DFT results

According to vdW-DF-cx, orthorhombic Pb3GeS4 in Pmn21 has a calculated lowest direct band-gap energy E_dir of 1.113 eV. According to HSE06, tetragonal strontium iridium silicide (SrIr2Si2) in I4/mmm (+1.5% uniaxial strain along [100]) has a calculated band-gap energy of 0.00 eV.